Calculations on Sc4CoPt3 (Pmmm, No. 47) with r2SCAN + spin-orbit coupling yield a magnetocrystalline anisotropy coefficient of 0.19 MJ/m³ and a magnetocrystalline anisotropy energy of 0.17 meV per magnetic atom.
Calculations on Mn2GeO4 (Imma) with r2SCAN yield a paramagnetic Curie–Weiss temperature of -388 K. Experimentally, Mn2GeO4 (α, olivine, Pnma) has a Curie-Weiss temperature of -162 K (powder, Curie-Weiss fit above 60 K, magnetic susceptibility).